[PBEsol] CsNO3 (space group R3m, No. 160): c33 = 9.70 GPa, c44 = 5.09 GPa, Poisson's ratio from the Hill-averaged bulk and shear moduli = 0.328, longitudinal sound velocity v_l (polycrystalline) = 2.437 km/s, v_t (polycrystal) = 1.234 km/s, Debye temperature (elastic) = 150.6 K
[PBEsol] Al2Pd4YLa (space group P-6m2, No. 187): c33 = 135.8 GPa, c44 = 31.85 GPa, Poisson's ratio from the Hill-averaged bulk and shear moduli = 0.338, longitudinal sound velocity v_l (polycrystalline) = 4.492 km/s, v_t (polycrystal) = 2.223 km/s, Debye temperature (elastic) = 277.6 K
[PBE0] Zn6CdS7 (space group R3m, No. 160): c33 = 136.8 GPa, c44 = 26.83 GPa, Poisson's ratio from the Hill-averaged bulk and shear moduli = 0.312, longitudinal sound velocity v_l (polycrystalline) = 5.231 km/s, v_t (polycrystal) = 2.737 km/s, Debye temperature (elastic) = 332.3 K
[PBEsol] Cu2LuLaO4 (space group P-3m1, No. 164): c33 = 250.6 GPa, c44 = 10.67 GPa, Poisson's ratio from the Hill-averaged bulk and shear moduli = 0.392
[PBEsol] WCuAl4 (space group I4/mmm): c33 = 288.5 GPa, c44 = 80.54 GPa, orientationally averaged unscreened plasma frequency = 4.413 eV, bare in-plane plasma frequency ω_p,ab = 4.208 eV, ħω_p,c = 4.796 eV, mean ρ_0 × λ over crystal directions = 24.02 10⁻¹⁶ Ω m²
[PBEsol] BaZn2GeAl (space group I4mm): c33 = 94.31 GPa, c44 = 51.43 GPa, orientationally averaged unscreened plasma frequency = 4.404 eV, bare in-plane plasma frequency ω_p,ab = 4.662 eV, ħω_p,c = 3.837 eV, mean ρ_0 × λ over crystal directions = 18.20 10⁻¹⁶ Ω m²
[HSE06] Ag2ScSi2 (space group I4/mmm, No. 139): c33 = 182.7 GPa, c44 = 50.85 GPa, Poisson's ratio from the Hill-averaged bulk and shear moduli = 0.322, longitudinal sound velocity v_l (polycrystalline) = 5.237 km/s, v_t (polycrystal) = 2.685 km/s, Debye temperature (elastic) = 345.0 K
[PBEsol] V2TaTiGe2 (space group P4mm, No. 99): c33 = 366.6 GPa, c44 = 69.25 GPa, Poisson's ratio from the Hill-averaged bulk and shear moduli = 0.380
[HSE06] CsCdYF6 (space group P312): c33 = 20.84 GPa, c44 = 8.21 GPa, Poisson's ratio from the Hill-averaged bulk and shear moduli = 0.328, longitudinal sound velocity v_l (polycrystalline) = 3.082 km/s, v_t (polycrystal) = 1.559 km/s, Debye temperature (elastic) = 184.8 K
[PBEsol] V3Ta2CN4 (space group P3m1, No. 156): c33 = 860.1 GPa, c44 = 214.5 GPa, Poisson's ratio from the Hill-averaged bulk and shear moduli = 0.222, longitudinal sound velocity v_l (polycrystalline) = 7.968 km/s, v_t (polycrystal) = 4.763 km/s, Debye temperature (elastic) = 742.0 K
[PBEsol] ZnHgCd4Te6 (space group P3m1, No. 156): c33 = 76.06 GPa, c44 = 12.18 GPa, Poisson's ratio from the Hill-averaged bulk and shear moduli = 0.345, longitudinal sound velocity v_l (polycrystalline) = 3.156 km/s, v_t (polycrystal) = 1.535 km/s, Debye temperature (elastic) = 159.8 K
[PBEsol] AlCd2KS4 (space group I-42m, No. 121): c33 = 30.63 GPa, c44 = 19.37 GPa, Poisson's ratio from the Hill-averaged bulk and shear moduli = 0.363, longitudinal sound velocity v_l (polycrystalline) = 3.928 km/s, v_t (polycrystal) = 1.821 km/s, Debye temperature (elastic) = 211.4 K